NiSiTi (F-43m) / PBEsol / bulk modulus 170 GPa